First-principles data

Q: What does LDA give for Ga<sub>2</sub>Ca<sub>3</sub>Sb<sub>4</sub> (C2/c)?
A: The mean atomic volume is 27.9 Å^3/atom.

Q: What does LDA give for CuCsC<sub>2</sub> (P4/mmm)?
A: The mean atomic volume is 25.7 Å^3/atom.

Task: estimate the SevenNet-0 (machine-learned potential) result for Cu2GaBiO6 (R3).
Answer: modulus of rigidity (Hill average) 32.56 GPa, Hill-averaged Young's modulus 90.41 GPa, single-crystal elastic constant C11 203.2 GPa, single-crystal elastic constant C12 136.3 GPa, single-crystal elastic constant C13 96.10 GPa and single-crystal elastic constant C33 170.5 GPa

Task: estimate the r2SCAN+SOC result for ordered Sr<sub>0.5</sub>Ca<sub>1.5</sub>Zn (P4mm).
Answer: mean atomic volume 32.0 Å^3/atom

Q: What does HSE06 give for Hg<sub>4</sub>Be<sub>2</sub>Te<sub>5</sub>Se (Cm)?
A: The highest phonon frequency at q = 0 for the cell used in the calculation is 468.1 cm-1 and the mixing energy relative to BeHg<sub>2</sub>Te<sub>3</sub> and BeHg<sub>2</sub>Se<sub>3</sub> in the Cmc21 structure is 2.771 meV atom⁻¹.

Task: estimate the r2SCAN result for V<sub>4</sub>Ta<sub>2</sub>ZrHfGe<sub>4</sub> (I4mm).
Answer: ρ<sub>calc</sub> 9.842 g cm⁻³, ⟨d<sub>NN</sub>⟩ 2.608 angstrom, cell parameter a 5.142 angstrom, lattice constant c 14.37 angstrom, mean interatomic distance between hafnium and its 5 nearest neighbouring atoms 2.703 angstrom and mean interatomic distance between zirconium and its 5 nearest neighbouring atoms 2.705 angstrom

Q: What does PBEsol give for Ga<sub>4</sub>V<sub>2</sub>Mg (I4/mmm)?
A: The B<sub>0</sub> is 119 GPa.

Q: What does HSE06 give for BaMgSiSn2 (I-4m2) (on the lattice of BaMgGaSn2)?
A: The softest optical mode frequency at q = 0 (negative if unstable) is 48.49 cm-1.

Task: estimate the AM05 result for ZnMg<sub>2</sub>O<sub>3</sub> (Cmc2<sub>1</sub>).
Answer: calculated VBM–CBM gap 2.53 eV

Task: estimate the LDA result for HgCs<sub>2</sub>GeSe<sub>4</sub> (I-42m) (-2.4% uniaxial strain along [110]).
Answer: mean atomic volume 29.6 Å^3/atom

Task: estimate the r2SCAN result for LaSc2Ni (P4/mmm).
Answer: ρλ figure of merit for basal-plane transport 8.168 10⁻¹⁶ Ω m² and out-of-plane (c-axis) ρλ product 19.29 10⁻¹⁶ Ω m²

Task: estimate the PBEsol result for Al<sub>2</sub>Ga<sub>2</sub>N<sub>3</sub>P (P3m1) (+0.8% uniaxial strain along [1-100]).
Answer: mean atomic volume 12.9 Å^3/atom

Q: What does PBEsol give for ordered Ba<sub>0.5</sub>Sr<sub>0.5</sub>Bi<sub>5</sub> (C2/m)?
A: The mean atomic volume is 32.8 Å^3/atom.

Task: estimate the r2SCAN result for Al<sub>2</sub>CuSe<sub>4</sub> (I-42m).
Answer: mean atomic volume 23.4 Å^3/atom

Q: What does LDA give for AgNiP (P4/nmm) (on the lattice of MgNiP)?
A: The calculated VBM–CBM gap is 0.00 eV.

Q: What does LC-ωPBE give for GaIn<sub>2</sub>Cd<sub>3</sub>As<sub>3</sub>S<sub>3</sub> (Cm)?
A: The calculated VBM–CBM gap is 5.39 eV.

Task: estimate the N12 result for LaK<sub>2</sub>RbBr<sub>6</sub> (R3) (-1% biaxial strain in the (0001) plane).
Answer: mean atomic volume 41.9 Å^3/atom

Task: estimate the r2SCAN result for YCuTe2O8 (P-1).
Answer: Debye temperature from elastic wave velocities 409.6 K

Q: What does PBEsol give for B2NP (P3m1) (at 8 GPa)?
A: The softest optical mode frequency at q = 0 (negative if unstable) is 262.3 cm-1.

Task: estimate the LDA (VWN) result for Hg<sub>2</sub>Sr<sub>2</sub>PAs (P-6m2).
Answer: calculated VBM–CBM gap 0.00 eV

Task: estimate the HSE06 result for normal spinel Ga<sub>2</sub>MgO<sub>4</sub>.
Answer: calculated VBM–CBM gap 5.11 eV

Q: What does DSH give for Zn<sub>2</sub>MgSe<sub>3</sub> (Cmc2<sub>1</sub>) (on the lattice of MgZn2S3)?
A: The calculated E<sub>g</sub> (direct) is 4.284 eV.

Q: What does HSE06 give for ordered AlP<sub>0.75</sub>Sb<sub>0.25</sub> (Amm2) (-1% uniaxial strain along [100])?
A: The calculated E<sub>g</sub> (direct) is 1.037 eV.

Q: What does PBEsol give for Co4 Hf1 Si4 Ti1 (Cmmm, no. 65)?
A: The E<sub>f</sub> is -0.76 eV per atom.

Task: estimate the SevenNet-0 (machine-learned potential) result for RuMoBaAs<sub>2</sub> (I-4m2).
Answer: modulus of rigidity (Hill average) 18.48 GPa, Hill-averaged Young's modulus 50.37 GPa, single-crystal elastic constant C11 93.97 GPa, single-crystal elastic constant C12 73.42 GPa, single-crystal elastic constant C13 43.53 GPa and single-crystal elastic constant C33 66.96 GPa

Task: estimate the PBEsol result for Al<sub>6</sub>PAs<sub>3</sub>Sb<sub>2</sub> (P3m1).
Answer: directionally averaged hole effective mass (harmonic mean) 0.268 m_e, modulus of rigidity (Hill average) 34.73 GPa, Hill-averaged Young's modulus 88.63 GPa, single-crystal elastic constant C11 116.6 GPa and single-crystal elastic constant C12 44.81 GPa

Q: What does PBEsol give for V<sub>2</sub>C (P-31m)?
A: The softest optical mode frequency at q = 0 (negative if unstable) is 188.3 cm-1.

Task: estimate the SevenNet-0+D3(BJ) (machine-learned potential) result for AcScSeO6 (P312).
Answer: mean atomic volume 14.0 Å^3/atom

Task: estimate the PBEsol result for PdZrSi<sub>2</sub> (R-3m).
Answer: calculated VBM–CBM gap 0.00 eV

Q: What does PBEsol give for TiLu<sub>2</sub>O<sub>5</sub> (Cmcm)?
A: The softest optical mode frequency at q = 0 (negative if unstable) is -95.64 cm-1.

Q: What does PBEsol give for Sn<sub>2</sub>NaAgF<sub>6</sub> (R3)?
A: The softest optical mode frequency at q = 0 (negative if unstable) is 62.72 cm-1, the mean high-frequency relative permittivity is 3.593, the orientationally averaged refractive index in the long-wavelength limit is 1.896 and the n<sub>e</sub> − n<sub>o</sub> is 0.099.

Q: What does r2SCAN+D3(BJ) give for NaSbS<sub>3</sub> (Cmc2<sub>1</sub>) (remark: doubtful: it relaxed to a cell whose proportions differ from the given one's by over 8%)?
A: The mean atomic volume is 23.7 Å^3/atom.